Computed values

| formula | space group | theory | result |
|---|---|---|---|
| BaCa₂Sc₄O₉ | R3̄m, No. 166 | r²SCAN | harmonic mean of the directional hole effective masses 1.375 mₑ |
| Li3N | P6/mmm | GW (G0W0@PBE) | computed lowest direct bandgap 1.991 eV |